{"compound": "Co6 Hf1 Si6 Ti2", "space_group": "Fmmm", "method": "DFT (PBEsol)", "heat of formation [eV atom⁻¹]": -0.74}
{"compound": "Al3 Au1 Ru2", "space_group": "P4/mmm", "method": "DFT (PBEsol)", "atomic volume [A^3/atom]": 13.9}